Computed values

In diffusing by the vacancy mechanism in intermetallic ScAl [Pm-3m, #221] (occupying the Al lattice site, associated with a missing Al atom) was studied in DFT-r2SCAN (remark: not checked against measurements; an upper bound; activation energies built on it missed their lab check), where its migration energy for three-dimensional diffusion equals 2.72 eV and its highest saddle-point energy for solute jumps, relative to the most stable solute–vacancy pair equals 2.57 eV.
Si-site vanadium complexed with a H interstitial defect in 4H-silicon carbide [P63mc, #186] (at the k site of Si, total magnetic moment 1 μ_B for q = -1 and 2 μ_B for q = -2) was studied in HISS (remark: such values missed their lab check), where its relaxation energy in charge state -1, from the equilibrium geometry of charge state -2 equals 0.40 eV, its Huang–Rhys factor in charge state -1, starting from the geometry of charge state -2 equals 4.4, its effective vibrational energy ħΩ of the charge -1 state along the -1/-2 configuration coordinate equals 84 meV, its relaxation energy in charge state -2, from the equilibrium geometry of charge state -1 equals 0.40 eV, its Huang–Rhys factor in charge state -2, starting from the geometry of charge state -1 equals 4.5 and its effective vibrational energy ħΩ of the charge -2 state along the -1/-2 configuration coordinate equals 82 meV.
Within transition-state theory with Eckart tunneling on PW6B95-D3(BJ)//ωB97X-D3(BJ), the gas-phase protolysis Ti(N(CH3)2)4 + CH3CH(CH3)OH → Ti(CH3CH(CH3)O)(N(CH3)2)3 + HN(CH3)2 (remark: the same calculation in ωB97M-V missed its lab check on rates; overstated, as the saddle lies below the reactants) is found to have a log₁₀ of the rate coefficient in cm³ molecule⁻¹ s⁻¹ at 100 °C in the high-pressure limit of -16.0, a log₁₀ of the rate coefficient in cm³ molecule⁻¹ s⁻¹ at 200 °C in the high-pressure limit of -16.1, a log₁₀ of the rate coefficient in cm³ molecule⁻¹ s⁻¹ at 300 °C in the high-pressure limit of -16.1 and a log₁₀ of the rate coefficient in cm³ molecule⁻¹ s⁻¹ at 400 °C in the high-pressure limit of -16.1.
Within rev-vdW-DF2, the band of the rock of CH3 bonded to Si (mixed with the antisymmetric Si-C stretch of CH3 bonded to Si; the 2nd highest in wavenumber of 4 such; one mode per cell) at the reacting site after the step SiMe3Cl → SiMe3* + Cl* on clean α-Al2O3(0001) surface (1.4 nm² surface cell) (remark: such values missed their lab check in r2SCAN+rVV10; other bonds also changed, which the equation doesn't show; the product may have lower forms) is found to have a harmonic vibrational frequency of 779 cm⁻¹.
Within r2SCAN+rVV10, Mn_3/GaAs(110) (clean surface) (putative global minimum, unreacted with the surface) (remark: this method missed its lab check; may include a change of the surface itself; rests on an intact structure that is metastable against reacting with the surface) is found to have an energy released per atom when isolated adatoms aggregate into the cluster (positive if exothermic) of 0.18 eV and an Eb/n relative to isolated gas-phase atoms (positive = bound) of 2.51 eV.
Within transition-state theory on r2SCAN+rVV10, the reaction Ge2H5* + H* → GeH2* + GeH4(g) (elimination from an adsorbed fragment; the group's GeH3 leaves with the other site's H, and its Ge atom bonds to that site) at two bonded surface atoms (Ge-Ge2H5 and Ge-H) on otherwise H-terminated Si(110) (cell area 1.25 nm²) (remark: not checked against measurements; the saddle may be that of another motion) is found to have a decadic logarithm of the unimolecular rate constant in s⁻¹ for barrier crossing at 400 °C of -2.2, a decadic logarithm of the unimolecular rate constant in s⁻¹ for barrier crossing at 600 °C of 1.6, a decadic logarithm of the unimolecular rate constant in s⁻¹ for barrier crossing at 800 °C of 4.1 and a decadic logarithm of the unimolecular rate constant in s⁻¹ for barrier crossing at 1000 °C of 5.7.
the reaction Ru(C2H5)Cp(CO)2* + H* → RuCp(CO)2* + C2H6* on Ru(10-15) was studied in harmonic transition-state theory on RPBE//rev-vdW-DF2 (remark: an adsorbate's ring lies on the surface, and has nearly left its metal; a much lower path may exist), where its log10 of the reverse rate coefficient in s⁻¹ per surface site at 300 °C, for unit coverages of the reacting species equals -15.1.
Within HSEsol, a La–Y defect pair (La_Zr–Y_Zr) in zircon-type ZrSiO4 (minimum-energy configuration at every charge state) (remark: not checked against measurements) is found to have a relaxation volume in charge state +1 with the Fermi level at the valence band maximum of 25.5 Å3 and a relaxation volume in charge state +1 with the Fermi level at the conduction band minimum of 29.6 Å3.
Within B3LYP-D4/C-PCM, the intermediate in the aqueous cleavage of the Si-O bond of Si(OSiH3)3-OSiH3 (a cluster model of SiO2) by OH⁻ with N(CH3)4⁺ (3 further explicit waters, etchant at 1 mol/L, its parts already together, associative path; at this point: adduct) is found to have an internuclear distance of the scissile Si–O bond to the leaving group of 1.777 Å.
The band of the antisymmetric In-C stretch of CH3 bonded to In (one mode per cell) at the reacting site after the step O-H* + InMe3 → O-InMe2* + CH4 on hydroxylated m-HfO2(-111) with 2.3 terminal and 2.3 bridging OH groups per nm² (1.3 nm² surface cell) was studied in r2SCAN+rVV10 (remark: not checked against measurements; noisy force constants; the product may have lower forms), where its IIR per cell (E ⊥ surface) equals 0.3 km/mol.
A Si atom (bonded to 2 N and 2 C, and to O of the surface) of intact adsorbed SiMe2(NMe2)2 on hydroxyl-covered wurtzite-type ZnO(0001) bearing 5.6 bridge-bonded OH groups per square nanometer (0.92 nm⁻² coverage) was studied in r2SCAN on r2SCAN+rVV10 geometries (remark: the slab has an unscreened polarization field; a bond of the surface opens), where its ground-state QTAIM charge of Si equals 2.94 e, its Bader charge on Si in the core-hole state, including the charge of the hole equals 2.32 e and its Bader electrons gained by the adsorbate upon core-hole creation (overestimates the charge transfer) equals 0.29.
An O atom (bonded to 3 Ga; 3.03 Å from the defect) at interstitial H (charge -1; as a hydroxyl; nearest metals Ga at 2.4 Å, Ga at 2.4 Å, Ga at 2.9 Å, Ga at 3.3 Å and Ga at 3.4 Å) in amorphous Ga2O3 was studied in HSE06 on r2SCAN geometries (remark: such values missed their lab check; a learned potential made the glass; metals trap two of the electrons; includes a lasting rearrangement of the glass), where its C_Q (e²qQ/h) of ¹⁷O equals 6.29 MHz.
Within HSE06 on r2SCAN geometries, zinc interstitial at the Sb-core 30-degree Shockley partial in gallium antimonide [F-43m, #216] (Burgers vector 1/6⟨112⟩, line along ⟨110⟩, glide plane (111), core structure: glide set, with its core atoms paired along the line, one defect per 17.3 Å of line) (remark: the same calculation in r2SCAN missed its lab check in Si; an electronic state is unsure) is found to have a dislocation binding energy of the defect with charge 0, positive if attractive of 1.05 eV.
Al on Si's site next to As on Si's site in alpha-quartz SiO2 [P3221] (in its lowest form at each charge) was studied in DD-r2SCAN (remark: not checked against measurements), where its defect relaxation volume for q = 0 equals 4.3 Å3, its rate of change of formation energy with (001) in-plane biaxial tensile strain at charge 0 equals -17 meV/%, its lowest slope of formation energy vs. tensile strain among defect orientations, uniaxial stress along [100], charge 0 equals -22 meV/% and its dE_f/dε for uniaxial stress ∥ [100] (ε > 0 in tension, q = 0, max. over orientations) equals 14 meV/%.
Within DFT-r2SCAN, (Mg, Hf)-codoped w-GaN with Mg on 16.7% and Hf on 16.7% of cation sites ((0001) film, 0% epitaxial strain, one Ga32Mg8Hf8N48 SQS supercell) (remark: the same calculation in r2SCAN+rVV10 missed its lab check) is found to have an optical dielectric constant normal to the c-axis of 5.55 and a high-frequency relative permittivity ε∞ along c of 5.74.
Within r2SCAN-D4//ωB97X-D3(BJ), the gas-phase protolysis W(CH3O)F5 + CH3OH → W(CH3O)2F4 + HF (remark: the same calculation in ωB97M-V missed its lab check on activation energies) is found to have an activation enthalpy ΔH‡ at 298 K for the singlet pathway from isolated reactants of 39.6 kJ mol⁻¹.